NpPu2F11 (Ibam, #72) by r2SCAN+U => ΔE_f -3.96 eV atom⁻¹
Ba3Zr2VO9 (C2/m, #12) by r2SCAN+U => ΔE_f -3.41 eV atom⁻¹
K2NaGdCl6 (Fm-3m) by r2SCAN+rVV10 => ΔE_f -2.40 eV atom⁻¹
LaZr2Pd9 (P4/mmm) by r2SCAN meta-GGA => ΔE_f -0.83 eV atom⁻¹
Hf2MoZn (P4/mmm, #123) by r2SCAN meta-GGA => ΔE_f -0.15 eV atom⁻¹
ordered Sr2.5Ca0.5Ag (Immm, #71) by r2SCAN meta-GGA => ΔE_f -0.10 eV atom⁻¹
Gd5Mg3 (P4/mmm, #123) by r2SCAN meta-GGA => ΔE_f -0.07 eV atom⁻¹
Hf6CoBi2 (P-62m, #189) by r2SCAN meta-GGA => ΔE_f -0.27 eV atom⁻¹
La3Ni2Rh2Ge4 (Immm, #71) by r2SCAN meta-GGA => ΔE_f -0.84 eV atom⁻¹
Zr4InGaN2 (P-6m2) by r2SCAN meta-GGA => ΔE_f -1.25 eV atom⁻¹
CaZnSn (Pnma) by r2SCAN meta-GGA => ΔE_f -0.57 eV atom⁻¹
SrAl4 (I4/mmm) by r2SCAN meta-GGA => ΔE_f -0.26 eV atom⁻¹
CaMg4S5 (C2/m, #12) by r2SCAN meta-GGA => ΔE_f -1.81 eV atom⁻¹
MnRu5Al6 (Cmmm, #65) by r2SCAN meta-GGA => ΔE_f -0.72 eV atom⁻¹
TlIn3F10 (Pmma) by r2SCAN meta-GGA => ΔE_f -2.71 eV atom⁻¹
K4BaSi3O9 (Ama2) by r2SCAN meta-GGA => ΔE_f -2.75 eV atom⁻¹
SrYCoO4 (C2, #5) by r2SCAN+U => ΔE_f -2.72 eV atom⁻¹
FeAuO4 (I4_1md, #109) by r2SCAN+U => ΔE_f -0.68 eV atom⁻¹
ZrTa2Rh (P4mm, #99) by r2SCAN meta-GGA => ΔE_f -0.33 eV atom⁻¹
CaYbPBr (R3m) by r2SCAN+rVV10 => ΔE_f -1.79 eV atom⁻¹
MnFe2 (I4/mmm, #139) by r2SCAN meta-GGA => ΔE_f 0.10 eV atom⁻¹
Cs2La2CeS6 (C2/m, #12) by r2SCAN+rVV10 => ΔE_f -2.13 eV atom⁻¹
Pd2Br6Cl (C2/c, #15) by r2SCAN+rVV10 => ΔE_f -0.27 eV atom⁻¹
α-Sb5O7I by r2SCAN+rVV10 => ΔE_f -1.35 eV atom⁻¹